Simulation summary

- MnNi4Zn3 in R-3m: r2SCAN electric field gradient Vzz at Mn -0.46 ×10²¹ V/m², manganese electric field gradient (EFG) asymmetry parameter 0.00, magnitude of e²qQ/h at the Mn site 3.64 MHz, highest nuclear quadrupole resonance frequency of manganese 1.09 MHz
- KTm2Cu3Se5 in Cmcm: r2SCAN shifted to the HSE06 gap static refractive index n(0) 2.70, high-frequency dielectric constant 7.30, index of refraction n for 589 nm light 3.02, long-wavelength Δn 0.143, 589 nm birefringence 0.210, photon energy hν at the 1 per micron onset of direct absorption 2.43 eV
- Zr12In3Al in P4/mmm: r2SCAN real part of the dielectric constant at a wavelength of 633 nm -0.37, imaginary relative permittivity (2nk) at 633 nm 21
- CdTeAt in C2/m: r2SCAN+rVV10 shifted to the HSE06 gap static refractive index n(0) 2.67, high-frequency dielectric constant 7.13, index of refraction n for 589 nm light 3.11, long-wavelength Δn 0.621, 589 nm birefringence 0.895, photon energy hν at the 1 per micron onset of direct absorption 2.16 eV
- quadruple perovskite HoCu3Mn4O12: HSE06 (remark: 4f moments left out) maximum absolute site-projected moment within Mn spheres 2.90 μB, maximum absolute site-projected moment within Cu spheres 0.72 μB
- W9CoAl3C3 in P63/mmc: r2SCAN theoretical SOC-corrected band gap 0.00 eV
- Y5Au2Te2 in Cmce: r2SCAN+rVV10 plasma energy ħω_p 1.33 eV, RMS Fermi velocity 1.66 ×10⁵ m/s, resistivity–mean free path product (ρλ) 51.4 ×10⁻¹⁶ Ω m², minimum plasma frequency 0.97 eV, largest principal plasma frequency 1.56 eV, product of bulk resistivity and mean free path (ρ0λ) along the optimal axis 38.3 ×10⁻¹⁶ Ω m²
- Rb2TlAgBr6 in P21/c: r2SCAN+rVV10 electric field gradient Vzz at Rb 1.48 ×10²¹ V/m², rubidium electric field gradient (EFG) asymmetry parameter 0.21, magnitude of e²qQ/h at the Rb site 4.78 MHz, highest nuclear quadrupole resonance frequency of rubidium 2.41 MHz, electric field gradient Vzz at Tl 5.90 ×10²¹ V/m², thallium electric field gradient (EFG) asymmetry parameter 0.08